Computed values

[PBEsol] diffusion of the Si self-interstitial along the coincidence interface of tetragonal MoSi2(110) with N-terminated WC-type TaN(0001), periodic interface cell with 4:9 surface cells, 0.1° between the lattices, TaN strain 2.8% × 2.5% (remark: the same calculation in r2SCAN missed its lab check; an idealized interface): migration barrier in the easiest direction minus the bulk's, plus the segregation energy = -5.21 eV
[PBEsol] (101) surface of α-cristobalite SiO2 with 4.9 Q³ silanols/nm², band of the wag of CH2 bonded to C and O (the lower in wavenumber of 2 such; one mode per cell) at the reacting site after the step O-HfCl3* + glycol → O-HfCl2(OCH2CH2OH)* + HCl (earlier: HfCl4 binds at O-H and loses Cl as HCl), cell area 1.6 nm² (remark: not checked against measurements; another conformer than in r2SCAN+rVV10; the product may have lower forms; rough, from few k-points): infrared intensity per cell, sum of the two in-plane polarizations = 3.8 km/mol
[ωB97X-D3(BJ)] gas-phase abstraction Si(CH3)3(N(CH3)2) + Cl → Si(CH2)(CH3)2(N(CH3)2) + HCl: entropy of activation at 298 K and 1 bar (doublet pathway, from separated reactants) = -122.0 J/(mol K), vibrational zero-point component of Δ‡H on the doublet PES referenced to the separated reactants = -17.5 kJ/mol
[HSE06 on r2SCAN geometries] amorphous multicomponent oxide with In, Ga and Zn cations in a mole ratio of 2:1:1, O atom (bonded to 3 In; 3.16 Å from the defect) at an O vacancy with one H 2.6 Å away (charge -1; as H on metal; the missing O was bonded to 2 In and 2 Zn; the metals nearest to the vacant site are Zn at 1.6 Å, In at 1.9 Å, In at 2.1 Å, Zn at 2.5 Å and Zn at 3.5 Å) (remark: such values missed their lab check; a learned potential made the glass; metals trap two of the electrons, and in HSE06 such forms are almost never as stable as charge +1): C_Q(¹⁷O) = 5.15 MHz
[r2SCAN+rVV10] amorphous-phase SrTiO3, reaction Ti-O + H2 → Ti-H + H-O of one molecule with one Ti-O bond, bond with min. ETS among those tested (remark: barely checked against measurements; a learned potential made the glass; probably about 0.2 eV too low, to judge by coupled cluster on molecules; the search is unsure in glasses with a metal; reducing the cations instead may be far more favourable; the attacked bond doesn't fully break; includes the molecule's move from another atom, where it may react more easily): activation barrier ΔE‡ referenced to the molecule's most stable precursor state at the bond = 0.43 eV
[HSE06] monoclinic HfO2 (P21/c), In on Hf's site next to S on O's site, charge 0, spin 1/2, on the O site with 3 Hf at a mean 2.08 Å, about C1 symmetry, nucleus: S with 1 In at 2.36 Å, 2 O at 2.36 to 2.62 Å and 3 Hf at 2.46 to 2.84 Å, part of the defect and with the most spin (remark: this charge is never the stable one; the isotropic part lacks core polarization): A_iso(³³S) = 37.6 MHz, anisotropic ³³S hyperfine parameter b (A∥ = a + 2b) = 50.3 MHz
[transition-state theory on r2SCAN+rVV10] amorphous-phase GeO2, one NH3 molecule, one amorphous cell, at the diffusion path's bottleneck, nearest atom 2.81 Å from its center in the gas-free matrix, minimum penetrant–matrix distance H–O 2.24 Å (remark: not checked against measurements; a learned potential made the glass; one of the path's saddles is unconfirmed, so the barrier may be too low; a lower path may be missing; uncertain by an order of magnitude or more; a real film may be far more permeable): log₁₀ gas permeability in mol·m/(m²·s·Pa), that cell, dilute limit, 200 °C = -12.1, log₁₀ gas permeability in mol·m/(m²·s·Pa), that cell, dilute limit, 400 °C = -12.6
[TASK] orthorhombic Nb3B4 (Immm) (remark: not checked against measurements): areal ballistic conductance for transport normal to the (111) plane = 0.725 ×10¹⁵ S/m², average Sharvin conductance per unit area over all plane orientations = 0.710 ×10¹⁵ S/m²
[r2SCAN+rVV10] clean Cu2O(111) surface, etch step *Cu + *OH + HCl(g) → *Cu-Cl + H2O(g) (HCl turning OH into H2O; once the site has reacted with 1 HCl), 1.24 nm² surface cell (remark: other bonds change too; the surface is metastable, as it has a lower form): Cu-Cl distance in the product between the atoms that were meant to bond = 2.79 Å
[r2SCAN with semicore states] amorphous In-Ga-O with In:Ga = 1:2, Ga atom (bonded to 4 O at 1.80 to 1.94 Å) (the higher in coupling of 2 such), defect-free, melt-quenched sample 3 (remark: such values missed their lab check; a learned potential made the glass): C_Q(⁷¹Ga) = 24.6 MHz
[optB88-vdW] SnS2 (P-3m1), 1T polytype, in shear on (0001) along [2-1-10], other stresses relaxed (remark: the indices depend on the axes' setting, which may be turned 180° about c from the usual one): shear stress (true) at 9.6% applied shear strain = 0.47 GPa, shear stress (true) at 10.5% applied shear strain = 0.45 GPa, shear stress (true) at 14% applied shear strain = 0.30 GPa
[rev-vdW-DF2] bare a-InGaZnO4 (amorphous InGaZnO4) surface, band of the Al-O stretch of O bonded to Al, Ga and Zn (mixed with the Ga-O stretch of O bonded to Al, Ga and Zn; skeletal bend at Zn bonded to five O; one mode per cell) at the reacting site before the step AlMe2* → AlMe* + Me* (earlier: AlMe3 monomer dissociates at its bond to Me), cell area 1.2 nm² (remark: not checked against measurements; one small patch, and a learned potential made the glass): IR band intensity per simulation cell (electric field along the surface normal) = 32 km/mol
[HSE06 ΔSCF on r2SCAN geometries] anatase (TiO2), Ni substitutional on Ti (NiTi), charge 0, atom: O with 1 Ni at 1.87 Å and 2 Ti at 1.94 Å, 1.9 Å from the defect (remark: such values missed their lab check; metastable, as the same atoms form a lower defect): ΔBE(O 1s) vs. defect-free bulk = 0.08 eV
[r2SCAN+rVV10 on rev-vdW-DF2 geometries] adsorbate-free Ni(111) surface, ordered monolayer of the phosphonic acid C12H24F3O3P (R-PO(OH)2 → RPO3H* + ½ H2, R = 12,12,12-trifluorododecyl), 4.81 molecules per square nanometre, with 1 in the computational cell (remark: not checked against measurements): grafting energy per molecule from the vapour onto the ungrafted surface (favourable when negative) = -2.74 eV, work function of the bare surface = 5.02 eV
[r2SCAN+rVV10] CF2 on the bare Si(111) (2×2) adatom–rest-atom surface, molecular adsorption, coverage 0.65 nm⁻² (remark: the gap nearly closes, so it's sensitive to the cell and method; at best metastable, as a reacted form is lower in r2SCAN+rVV10): surface preparation energy (distortion to the adsorption geometry) = 0.44 eV, E(adsorbate in adsorbed geometry) − E(relaxed free adsorbate) = 0.10 eV, interaction energy of the strained adsorbate and surface in the distortion/interaction analysis = -2.48 eV, ΔEc,nl on adsorption (nonlocal dispersion term) = -0.13 eV, change in zero-point vibrational energy on adsorption = 0.06 eV, maximum harmonic frequency of the adsorbate = 1218 1/cm
[HSE06] Al_Si near the SiO2/Al0.25Ga0.75N heterointerface on the polar faces, 1.3 Å inside the a-SiO2 layer, measured from interface 2 with the N-face (000-1) of Al0.25Ga0.75N, site bonded to 1 N atoms and 3 O atoms (remark: one site in one model; this method missed its lab check): isotropic O-17 hyperfine coupling constant of the atom with the largest spin density, charge state 0 = -60.1 MHz
[HSE06 on r2SCAN+rVV10 geometries] tetragonal (P42/nmc) HfO2 with Al on 12.5% of the cation sites and Mo on 6.25% of the cation sites, stress-free, one quasi-random Hf26Al4Mo2O64 cell (remark: not checked against measurements; the tetragonal cell is distorted, and is tetragonal only on average): calculated bandgap (counting any defect levels) = 3.45 eV
[HSE06] ordered Hf0.5Zr0.5O2 (Pc), Ta–Al defect pair (TaHf–AlHf), polar orthorhombic phase, Hf and Zr in alternate (001) planes, charge +1, spin 1/2, about C1 symmetry, nucleus: Ta with 7 O at 1.92 to 2.28 Å, part of the defect, 4.18 Å from the atom with the most spin: net spin within the atom's Voronoi cell = 0.000 electrons
[optB88-vdW//rev-vdW-DF2] the reaction Sc(MeCp)3* → Sc(MeCp)2* + (MeCp)* on Al/Sc-terminated Al3Sc(111) precovered with 2.5 CH3CH(CH2)CH3 per nm², 2.03 nm² cell (remark: the same calculation in rev-vdW-DF2 missed its lab check on clean surfaces' barriers; the barrier may be too high, as the path starts above the reactants' lowest state; any barrier to entering the layer is left out; only an estimate, as no saddle converged): ETS − E(gas-phase reactant) = -0.56 eV
[r2SCAN] an extra Mo atom in amorphous GeSe, mean over cells' lowest sites (remark: not checked against measurements; a learned potential made the glass): double donor level (+1/+2) above Ev = 0.20 eV, donor level (0/+1) above Ev = 0.45 eV
[HSE06 ΔSCF] SiO2 on a 4H-SiC(11-20) substrate, Si atom (bonded to 3 C at 1.87 to 1.88 Å and 1 Si at 2.17 Å; bonded to the added Si; 1.9 Å into the 4H-SiC from the interface) at Si on C's site (charge 0; 3.7 Å into the 4H-SiC from the interface) in a stack (remark: atoms' shifts narrowly missed their lab check; one small model of the interface; the frozen core made Si's shifts 12% too large in test molecules): shift in the silicon 2p core-electron binding energy from its mean inside the pristine 4H-SiC = -0.68 eV
[rev-vdW-DF2] Al(N(CH3)2)F* → AlF* + N(CH3)2* on the Al-terminated NiAl(100) surface (remark: this method missed its lab check): intrinsic activation energy of the surface step, from the adsorbed reactant = 0.85 eV
[r2SCAN on r2SCAN+rVV10 geometries] amorphous-phase Ga2O3, one Ne atom, deepest energy well in a single cell, centered 2.72 Å from the closest atom of the undisturbed matrix, with a closest contact of 2.78 Å between Ne and O (remark: not checked against measurements; a learned potential made the glass): E_sol (vs. free gas, < 0 if bound) = 0.03 eV
[ωB97X-D3(BJ)] gaseous Hf(vinyl)(NMe2)3⁺, doublet, cation of: tris(dimethylamido)(vinyl)hafnium: minimum Hirshfeld spin population on a single dimethylamido ligand = 0.00, maximum spin population on an individual dimethylamide ligand from Hirshfeld analysis = 0.90